[r2SCAN+rVV10] amorphous SiO2 with 4.1 OH per nm², band of the symmetric C-H stretch of CH3 bonded to Si (2 modes per cell) at the reacting site after the step O-H* + SiMe3(OMe) → O-SiMe2(OMe)* + CH4, 1.5 nm² cell (remark: such values missed their lab check in r2SCAN+rVV10; one small patch, and a learned potential made the glass; the product may have lower forms): harmonic frequency ω of the band's lowest-frequency mode = 3021 cm-1, highest harmonic normal-mode frequency within the band = 3027 cm-1